Simulation summary

When the recoil ejection of SiO from the surface of H-terminated Si0.5Ge0.5(100)-(2×1), one H per dimer atom, with added O at 19.6 nm⁻² (kick along the outward normal to the group SiO as a whole with ligands that it shared with its neighbours, which has 2 Si-O, 1 Si-Ge and 1 O-Si bonds to the surface and whose Si lies 4.75 Å below the highest atom, 1.22 nm² cell at 0 K, one trajectory after a recoil of 16.37 eV) is calculated with r²SCAN molecular dynamics (remark: may be off, as the trajectory didn't conserve energy well), the SiO displacement along the outward normal at t = 6.51 fs is 0.53 Å, the SiO displacement along the outward normal at t = 13.8 fs is 1.04 Å, the SiO displacement along the outward normal at t = 22.59 fs is 1.51 Å, the SiO displacement along the outward normal at t = 36.09 fs is 2.03 Å, the SiO displacement along the outward normal at t = 54.09 fs is 2.52 Å and the SiO displacement along the outward normal at t = 87.09 fs is 3.01 Å.